compound  theory  remark  result
cubic AlAs (100) covered by cubic SrTiO<sub>3</sub> (100), fit 2  r²SCAN+rVV10 with HSE06 band edges  -  valence band offset (SrTiO<sub>3</sub> relative to AlAs) -2.86 eV; conduction band offset (SrTiO<sub>3</sub> relative to AlAs) -1.50 eV
cubic ZnSe (100) covered by tetragonal ZrO<sub>2</sub> (001)  r²SCAN+rVV10 with HSE06 band edges  -  valence band offset (ZrO<sub>2</sub> relative to ZnSe) -3.86 eV; conduction band offset (ZrO<sub>2</sub> relative to ZnSe) -0.507 eV
Fm-3m KF(100) on P63/mmc LiO(11-20)  r²SCAN+rVV10 with HSE06 band edges  -  valence band offset (KF relative to LiO) -3.40 eV; conduction band offset (KF relative to LiO) 0.638 eV
Fm-3m CaF2(110) on P2/c YTaO4(001), fit 2  r²SCAN+rVV10 with HSE06 band edges  -  valence band offset (CaF<sub>2</sub> relative to YTaO<sub>4</sub>) -2.71 eV; conduction band offset (CaF<sub>2</sub> relative to YTaO<sub>4</sub>) 1.15 eV
trigonal ZrSe<sub>2</sub> (0001) covered by trigonal SnS<sub>2</sub> (0001)  r²SCAN+rVV10 with HSE06 band edges  -  valence band offset (SnS<sub>2</sub> relative to ZrSe<sub>2</sub>) -1.45 eV; conduction band offset (SnS<sub>2</sub> relative to ZrSe<sub>2</sub>) -0.0171 eV
cubic CeO<sub>2</sub> (110) covered by cubic AlP (110)  r²SCAN+rVV10 with HSE06 band edges  -  valence band offset (AlP relative to CeO<sub>2</sub>) 2.20 eV; conduction band offset (AlP relative to CeO<sub>2</sub>) 0.984 eV
I4/mcm CsN3(112) on P2/c ScTaO4(110)  r²SCAN+rVV10 with HSE06 band edges  -  valence band offset (CsN<sub>3</sub> relative to ScTaO<sub>4</sub>) 0.685 eV; conduction band offset (CsN<sub>3</sub> relative to ScTaO<sub>4</sub>) 0.296 eV
cubic SrO (100) covered by rhombohedral GeSb<sub>2</sub>Te<sub>4</sub> (0001)  r²SCAN+rVV10 with HSE06 band edges  -  valence band offset (GeSb<sub>2</sub>Te<sub>4</sub> relative to SrO) 0.809 eV; conduction band offset (GeSb<sub>2</sub>Te<sub>4</sub> relative to SrO) -3.74 eV
tetragonal MnF<sub>2</sub> (100) covered by cubic ZnS (110)  r²SCAN+rVV10 with HSE06 band edges  -  valence band offset (ZnS relative to MnF<sub>2</sub>) 0.630 eV; conduction band offset (ZnS relative to MnF<sub>2</sub>) -0.783 eV
orthorhombic MgSiN<sub>2</sub> (010) covered by orthorhombic Si<sub>2</sub>N<sub>2</sub>O (110)  r²SCAN+rVV10 with HSE06 band edges  -  valence band offset (Si<sub>2</sub>N<sub>2</sub>O relative to MgSiN<sub>2</sub>) -1.27 eV; conduction band offset (Si<sub>2</sub>N<sub>2</sub>O relative to MgSiN<sub>2</sub>) -0.203 eV
P4/nmm SrHCl(001) on Pnma LaAsTe(100), fit 3  r²SCAN+rVV10 with HSE06 band edges  -  valence band offset (SrHCl relative to LaAsTe) -4.01 eV; conduction band offset (SrHCl relative to LaAsTe) 0.573 eV
rhombohedral RbHoSe<sub>2</sub> (11-20) covered by cubic SrF<sub>2</sub> (111), fit 2  r²SCAN+rVV10 with HSE06 band edges  4f levels left out  valence band offset (SrF<sub>2</sub> relative to RbHoSe<sub>2</sub>) -4.81 eV; conduction band offset (SrF<sub>2</sub> relative to RbHoSe<sub>2</sub>) 1.70 eV
Pnma CaZrO3(010) on P42/nmc HfO2(001)  r²SCAN+rVV10 with HSE06 band edges  -  valence band offset (CaZrO<sub>3</sub> relative to HfO<sub>2</sub>) 0.165 eV; conduction band offset (CaZrO<sub>3</sub> relative to HfO<sub>2</sub>) -0.507 eV
R-3m CuAlO2(11-20) on R-3m AgScO2(0001), fit 3  r²SCAN+rVV10 with HSE06 band edges  -  valence band offset (CuAlO<sub>2</sub> relative to AgScO<sub>2</sub>) -1.11 eV; conduction band offset (CuAlO<sub>2</sub> relative to AgScO<sub>2</sub>) -1.13 eV
orthorhombic ZnSb (010) covered by cubic NaBr (100)  r²SCAN+rVV10 with HSE06 band edges  -  valence band offset (NaBr relative to ZnSb) -3.05 eV; conduction band offset (NaBr relative to ZnSb) 1.62 eV
cubic InSb (110) covered by cubic BaS (100), fit 2  r²SCAN+rVV10 with HSE06 band edges  -  valence band offset (BaS relative to InSb) -1.81 eV; conduction band offset (BaS relative to InSb) 1.17 eV
tetragonal BaSrTi<sub>2</sub>O<sub>6</sub> (110) [perovskite (100)] covered by rhombohedral La<sub>4</sub>Ti<sub>3</sub>O<sub>12</sub> (10-14)  r²SCAN+rVV10 with HSE06 band edges  -  valence band offset (La<sub>4</sub>Ti<sub>3</sub>O<sub>12</sub> relative to BaSrTi<sub>2</sub>O<sub>6</sub>) -0.0844 eV; conduction band offset (La<sub>4</sub>Ti<sub>3</sub>O<sub>12</sub> relative to BaSrTi<sub>2</sub>O<sub>6</sub>) 1.11 eV
tetragonal CuGaS<sub>2</sub> (110) covered by rock-salt NaI (110)  r²SCAN+rVV10 with HSE06 band edges  -  valence band offset (NaI relative to CuGaS<sub>2</sub>) -1.35 eV; conduction band offset (NaI relative to CuGaS<sub>2</sub>) 0.931 eV
ilmenite-type CaSnO<sub>3</sub> (0001) covered by trigonal MgCl<sub>2</sub> (0001)  r²SCAN+rVV10 with HSE06 band edges  -  valence band offset (MgCl<sub>2</sub> relative to CaSnO<sub>3</sub>) -3.46 eV; conduction band offset (MgCl<sub>2</sub> relative to CaSnO<sub>3</sub>) -1.26 eV
I222 Ag2BaSnSe4 (001)/Pmc21 ScAlN2 (110) [wurtzite (10-10)] stack  r²SCAN+rVV10 with HSE06 band edges  -  valence band offset (Ag<sub>2</sub>BaSnSe<sub>4</sub> relative to ScAlN<sub>2</sub>) 1.40 eV; conduction band offset (Ag<sub>2</sub>BaSnSe<sub>4</sub> relative to ScAlN<sub>2</sub>) -1.94 eV
cubic AlP (110) covered by orthorhombic V<sub>2</sub>MoO<sub>8</sub> (010)  r²SCAN+rVV10 with HSE06 band edges  -  valence band offset (V<sub>2</sub>MoO<sub>8</sub> relative to AlP) -0.609 eV; conduction band offset (V<sub>2</sub>MoO<sub>8</sub> relative to AlP) -0.927 eV
monoclinic In<sub>6</sub>S<sub>7</sub> (100) covered by cubic NaCl (110)  r²SCAN+rVV10 with HSE06 band edges  -  valence band offset (NaCl relative to In<sub>6</sub>S<sub>7</sub>) -3.40 eV; conduction band offset (NaCl relative to In<sub>6</sub>S<sub>7</sub>) 2.58 eV
monoclinic Y<sub>2</sub>SiO<sub>5</sub> (10-1) covered by monoclinic HfO<sub>2</sub> (11-1)  r²SCAN+rVV10 with HSE06 band edges  -  valence band offset (HfO<sub>2</sub> relative to Y<sub>2</sub>SiO<sub>5</sub>) 0.464 eV; conduction band offset (HfO<sub>2</sub> relative to Y<sub>2</sub>SiO<sub>5</sub>) -0.431 eV
R-3 ZnTiO3(10-14) on P2/c MgWO4(110)  r²SCAN+rVV10 with HSE06 band edges  -  valence band offset (ZnTiO<sub>3</sub> relative to MgWO<sub>4</sub>) 0.783 eV; conduction band offset (ZnTiO<sub>3</sub> relative to MgWO<sub>4</sub>) 0.730 eV
tetragonal CaO<sub>2</sub> (001) covered by cubic Mg<sub>2</sub>Ge (111)  r²SCAN+rVV10 with HSE06 band edges  -  valence band offset (Mg<sub>2</sub>Ge relative to CaO<sub>2</sub>) 3.52 eV; conduction band offset (Mg<sub>2</sub>Ge relative to CaO<sub>2</sub>) -1.17 eV
cubic KMnF<sub>3</sub> (100) covered by rock-salt LiF (100)  r²SCAN+rVV10 with HSE06 band edges  -  valence band offset (LiF relative to KMnF<sub>3</sub>) -3.39 eV; conduction band offset (LiF relative to KMnF<sub>3</sub>) 3.38 eV
SiC (110) [F-43m] covered by cubic Ar (110)  r²SCAN+rVV10 with HSE06 band edges  -  valence band offset (Ar relative to SiC) -4.53 eV; conduction band offset (Ar relative to SiC) 3.66 eV
tetragonal MgAs<sub>4</sub> (100) covered by trigonal MgCl<sub>2</sub> (0001)  r²SCAN+rVV10 with HSE06 band edges  -  valence band offset (MgCl<sub>2</sub> relative to MgAs<sub>4</sub>) -4.27 eV; conduction band offset (MgCl<sub>2</sub> relative to MgAs<sub>4</sub>) 1.33 eV
trigonal ZrS<sub>2</sub> (0001) covered by trigonal ZrSe<sub>2</sub> (0001)  r²SCAN+rVV10 with HSE06 band edges  -  valence band offset (ZrSe<sub>2</sub> relative to ZrS<sub>2</sub>) 1.08 eV; conduction band offset (ZrSe<sub>2</sub> relative to ZrS<sub>2</sub>) 0.260 eV
Fm-3m RbH(110) on R-3m Bi2Te2Se(0001)  r²SCAN+rVV10 with HSE06 band edges  -  valence band offset (RbH relative to Bi<sub>2</sub>Te<sub>2</sub>Se) 0.481 eV; conduction band offset (RbH relative to Bi<sub>2</sub>Te<sub>2</sub>Se) 4.09 eV
chalcopyrite AgGaTe<sub>2</sub> (110) covered by cubic KCl (110)  r²SCAN+rVV10 with HSE06 band edges  -  valence band offset (KCl relative to AgGaTe<sub>2</sub>) -3.66 eV; conduction band offset (KCl relative to AgGaTe<sub>2</sub>) 1.88 eV
tetragonal CuInS<sub>2</sub> (110) covered by perovskite CaSnO<sub>3</sub> (100)  r²SCAN+rVV10 with HSE06 band edges  -  valence band offset (CaSnO<sub>3</sub> relative to CuInS<sub>2</sub>) -2.48 eV; conduction band offset (CaSnO<sub>3</sub> relative to CuInS<sub>2</sub>) 0.539 eV